Computed values

We ran MACE-MPA-0 (machine-learned potential) on the nickel gallium selenide NiGaSe2 (Amm2) and found that its transverse speed of sound in a polycrystal is 1.694 km/s and its elastic Debye temperature is 205.6 K.
When FeCo4In5 (P4/mmm) is calculated with OFR2, the magnetic moment is 0.49 μB per atom.